HSE06 on r²SCAN+rVV10 geometries gives a freestanding HfO2 membrane with (010) faces and 6 cation layers, derived from the monoclinic P21/c polymorph (with 2 HCl taken up on each face per 26 Å² cell) (remark: this method missed its lab check; sensitive to the arrangement of H; the k-mesh can miss a band edge) an ionisation energy (from the bulk band edge, mean of both faces) of 9.19 eV.

scalar-relativistic MP2 predicts that a pair of neutral Mg and Hg atoms in vacuum (lowest electronic state found, spin-unrestricted) (remark: unlike r2SCAN's) has a net number of unpaired spins (1.5 Å apart) of 0.00.

rev-vdW-DF2 gives an ordered monolayer of the carboxylic acid C7H6O2 (R-COOH → RCOO* + ½ H2, R = phenyl) on bare Mo(110) substrate (3.58 molecules per nm², 1 per cell) (remark: this kind of calculation missed its lab check; such tilts were far too large; a carboxylate has bent over, and binds through its carbon too) a tilt of the tails from the surface normal of 38 degrees.

r²SCAN predicts that an O atom (bonded to 2 In and 2 Zn; 3.21 Å from the defect) at an O vacancy holding one H (charge +1; as H on metal; the missing O was bonded to 2 In and 2 Zn; nearest metals Zn at 2.0 Å, In at 2.3 Å, Zn at 2.4 Å, In at 2.5 Å and Zn at 2.9 Å) in amorphous In-Ga-Zn oxide (In:Ga:Zn = 5:1:6) (remark: such values missed their lab check; a learned potential made the glass) has a quadrupole coupling C_Q of ¹⁷O of 2.96 MHz and a field-gradient asymmetry η of 0.86.

rev-vdW-DF2 gives the reaction cyclo[CH(SiCl3)CHCHCHCH]* → (Cp)* + SiCl3* on Si-terminated NbSi2(10-12) (remark: not checked against measurements) a reaction energy (each species adsorbed separately) of -0.27 eV.

harmonic transition-state theory on rev-vdW-DF2 predicts that *SiH3CH3 → *SiH2CH3 + *H on Mo3Si(110) (Si-terminated) (remark: this method missed its lab check on barriers) has a log10 of the forward rate constant in s⁻¹ (200 °C) of 10.1, a log10 of the forward rate constant in s⁻¹ (300 °C) of 10.6, a log10 of the forward rate constant in s⁻¹ (400 °C) of 10.9, a log10 of the backward rate constant in s⁻¹ (300 °C, per site at unit coverages) of 10.5 and a log10 of the reaction probability per collision from the gas (300 °C) of 0.0.

r²SCAN on RPBE geometries gives substitutional Mn on the Ni site at the 1/2⟨110⟩ edge dislocation in nickel in Fm-3m (Burgers vector 1/2⟨110⟩, line along ⟨112⟩, glide plane (111), one defect per 8.7 Å of line) (remark: this method missed its lab check) a binding energy to the dislocation (positive if they attract) of 0.26 eV.

ωB97M-V//r²SCAN+rVV10 with a CCSD(T) cluster correction gives the reaction SiH4(g) + Cl* → H* + SiH3Cl(g) (exchange with a surface group; the two bonds swap partners) at a surface Si atom on Cl-terminated Si0.75Ge0.25(001)-(2×1), pseudomorphically strained to Si (−1.0%) (2.36 nm² cell) (remark: not checked against measurements; one random arrangement of the alloy) an activation barrier (from the adsorbed state) of 1.70 eV, a transition-state energy (relative to the separated reactants) of 1.55 eV and a reverse barrier (from the adsorbed products) of 1.67 eV.

B2GP-PLYP-D3(BJ)//ωB97X-D3(BJ) predicts that the gas-phase dissociative ionization e⁻ + ZnMeF → ZnMe⁺ + F + 2 e⁻ (remark: not checked against measurements) has a thermochemical threshold energy at 0 K of 12.73 eV.

HSE06 gives the Vac_{Al}-Zr_{Al} associate in aluminium nitride (in its lowest form at each charge) (remark: not checked against measurements) a transition level above valence band (0/-1) of 1.98 eV, a pressure coefficient of the transition level's height above the valence band (0/-1) of 0 meV/GPa and a pressure coefficient of the transition level's depth below the conduction band (0/-1) of 44 meV/GPa.

DD-PBE0 gives F on O's site in amorphous In-Ga oxide (In:Ga = 2:1) (at an O site originally bonded to In at 2.12 Å, In at 2.15 Å, In at 2.24 Å, In at 2.26 Å, Fermi level at the conduction band minimum, against ½F2 and ½O2) (remark: a learned potential made the glass; not checked against measurements; one site in one model) a formation energy (charge +1) of -0.75 eV and a formation energy (charge -1) of 0.65 eV.

ωB97M-V//ωB97X-D3(BJ) predicts that the dissociation of CClBr into CBr and Cl in the gas phase (remark: not checked against measurements) has a bond dissociation energy at 0 K of 3.43 eV.

HSE06 on r²SCAN geometries predicts that a Ga atom (bonded to 4 O at 1.82 to 1.87 Å) (the lower in coupling of 2 such) in amorphous In-Ga-Zn oxide (In:Ga:Zn = 1:1:2) (defect-free, quenched sample 6) (remark: such values missed their lab check; a learned potential made the glass) has a quadrupole coupling C_Q of ⁷¹Ga of -6.5 MHz.

r²SCAN+rVV10 predicts that dichlorobis(cyclopentadienyl)hafnium adsorbed on a full inhibitor layer of bis(dimethylamino)dimethylsilane (bound by SiMe2(NMe2)2 + H* → SiC4H12N* + C2H7N; 2.1 per nm²), less one molecule per cell, on amorphous SiO2 with 4.1 OH per nm² (1.45 nm² cell) (remark: one patch of a glass that a learned potential made; the reference layer relaxed to a lower form; the slab has a lower form) has a shortest distance from the molecule's H to the surface's O of 2.32 Å, a height of the precursor's Hf above the undisturbed layer's top heavy atom of 0.6 Å and a net Bader charge of the adsorbed molecule of 0.00 e.

CCSD(T)//ωB97X-D3(BJ) predicts that the gas-phase dissociative ionization e⁻ + SiHMeCl2 → SiHCl2⁺ + CH3 + 2 e⁻ (remark: not checked against measurements) has a thermochemical threshold energy at 0 K of 11.74 eV.

ωB97M-V//ωB97X-D3(BJ) predicts that gaseous NHtBu (name: tert-butylaminyl radical) has an adiabatic electron affinity of 0.74 eV.